Y5AsS4 [Immm, no. 71]; r2SCAN, from the Fermi surface; mean plasma energy ħω_p: 5.60 eV
Ag2SbTe [P-6m2, no. 187]; r2SCAN+rVV10, from the Fermi surface; mean plasma energy ħω_p: 6.62 eV
Sc2SbS [R-3m, no. 166]; r2SCAN, from the Fermi surface; mean plasma energy ħω_p: 3.87 eV
Laves phase Bi2K; r2SCAN+rVV10, from the Fermi surface; mean plasma energy ħω_p: 6.82 eV
Li2BaPt [Pmmn]; r2SCAN, from the Fermi surface; mean plasma energy ħω_p: 2.26 eV
Zn3TcZr4 [Im-3m, no. 229]; r2SCAN, from the Fermi surface; mean plasma energy ħω_p: 3.27 eV
Fe2P-type Pd2Ge; r2SCAN, from the Fermi surface; mean plasma energy ħω_p: 4.78 eV
HgCs2AsI6 [Fm-3m, no. 225]; r2SCAN+rVV10, from the Fermi surface; mean plasma energy ħω_p: 2.72 eV
hcp ruthenium [P63/mmc, no. 194]; r2SCAN, from the Fermi surface; mean plasma energy ħω_p: 8.99 eV
ordered ScIn0.5Al0.5 [P4/mmm, no. 123]; r2SCAN, from the Fermi surface; mean plasma energy ħω_p: 3.56 eV
YPt2Zn4 [P42/mnm]; r2SCAN, from the Fermi surface; mean plasma energy ħω_p: 5.07 eV
BeCaGe [P-6m2, no. 187]; r2SCAN, from the Fermi surface; mean plasma energy ħω_p: 3.37 eV
Fe2P-type Pt2Ge; r2SCAN, from the Fermi surface; mean plasma energy ħω_p: 4.26 eV
Nb3S2 [Pnma, no. 62]; r2SCAN+rVV10, from the Fermi surface; mean plasma energy ħω_p: 2.48 eV
Ti4Re3Ni [Im-3m]; r2SCAN, from the Fermi surface; mean plasma energy ħω_p: 5.01 eV
NbHfC2 [R-3m, no. 166]; r2SCAN, from the Fermi surface; mean plasma energy ħω_p: 5.84 eV
InHf4C3 [P63/mmc, no. 194]; r2SCAN, from the Fermi surface; mean plasma energy ħω_p: 3.29 eV
Ti4As3 [I-43d, no. 220]; r2SCAN+rVV10, from the Fermi surface; mean plasma energy ħω_p: 2.55 eV
Al5Co2Ta [I4/mmm, no. 139]; r2SCAN, from the Fermi surface; mean plasma energy ħω_p: 1.83 eV
Be2Ni [Fddd, no. 70]; r2SCAN, from the Fermi surface; mean plasma energy ħω_p: 5.10 eV
Pd4Ti3 [I4/mmm, no. 139]; r2SCAN, from the Fermi surface; mean plasma energy ħω_p: 3.40 eV
ScHfSb [P4/nmm]; r2SCAN, from the Fermi surface; mean plasma energy ħω_p: 3.44 eV
MgIn5S8 [R-3m]; r2SCAN, from the Fermi surface; mean plasma energy ħω_p: 2.88 eV
ZrPt [Pm-3m]; r2SCAN, from the Fermi surface; mean plasma energy ħω_p: 6.93 eV
Ir3Tc [P63/mmc, no. 194]; r2SCAN, from the Fermi surface; mean plasma energy ħω_p: 6.75 eV
Ti3CN2 [Immm]; r2SCAN, from the Fermi surface; mean plasma energy ħω_p: 6.26 eV
YCuSi2 [Cmcm]; r2SCAN, from the Fermi surface; mean plasma energy ħω_p: 3.74 eV
Ag3Y2 [I4/mmm, no. 139]; r2SCAN, from the Fermi surface; mean plasma energy ħω_p: 4.26 eV
strontium disilicide [P6/mmm, no. 191]; r2SCAN, from the Fermi surface; mean plasma energy ħω_p: 5.94 eV
La5P4Te [Immm, no. 71]; r2SCAN+rVV10, from the Fermi surface; mean plasma energy ħω_p: 2.78 eV
TiNi4Zn3 [Pmma]; r2SCAN, from the Fermi surface; mean plasma energy ħω_p: 3.50 eV
CaZnGa4 [Cmcm]; r2SCAN, from the Fermi surface; mean plasma energy ħω_p: 5.29 eV